Computed values

## β-MnO2 in P42/mnm, -1.5% biaxial strain in the (100) plane
r²SCAN+rVV10 results
magnetization M: 0.0 Bohr magnetons per atom

## LaYO3 in P3m1, -1% uniaxial strain along [0001]
GGA-PBEsol results
remark: doubtful
effective mass of electrons: 1.88 m_e

## TaOBrI, sheet
r²SCAN results
E_vac − E_CBM: 4.1 eV

## B1 PbS, +2.4% uniaxial strain along [001]
GGA-PBE results
theoretical E_g (direct): 0.348 eV
observed: unstrained PbS (rocksalt, Fm-3m): smallest direct gap 0.41 eV (300 K)

## Pb2GeSe3 in P-3m1
LDA results
theoretical E_g: 0.0 eV

## Pb2ScTaO6 in Amm2
GGA-PBE results
V/N: 14 Å³ per atom

## alpha-alane (AlH3), -2.4% biaxial strain in the (0001) plane
r²SCAN results
remark: without LO-TO splitting
highest-frequency Γ mode without LO–TO splitting: 2071 cm^-1

## In2YAlN4 in P3m1, +2.25% biaxial strain in the (0001) plane, other dimensions held
HSE06@PBE results
theoretical E_g: 1.4 eV

## stannite Cu2MnSnSe4 in I-42m
r²SCAN results
density of states within about 0.2 eV of the Fermi energy: 0.037 states/eV per atom
spin polarisation in the vicinity of the Fermi level: 19.71 %
highest spin magnetic moment among all atomic sites: 4.245 μB

## Pb2TiSnO6 in Pmm2
r²SCAN0 results
theoretical E_g (direct): 4.189 eV

## CuGaO2 in Cmmm, started as Cmmm (form 1)
GGA-PBEsol results
formation energy: -1.1 eV atom⁻¹

## Pt2Si3 in P63/mmc, +2.4% biaxial strain in the (0001) plane, other dimensions held
RPBE results
theoretical E_g: 0.0 eV